MACE-MPA-0 (machine-learned potential) gives the copper gallium tin telluride CuGaSnTe<sub>4</sub> (I-4) a VRH shear modulus G of 15.11 GPa, an E<sub>Hill</sub> of 38.42 GPa, an elastic stiffness constant C<sub>11</sub> of 38.79 GPa, an elastic stiffness constant C<sub>12</sub> of 21.97 GPa, an elastic stiffness constant C<sub>13</sub> of 22.33 GPa and an elastic stiffness constant C<sub>33</sub> of 41.45 GPa.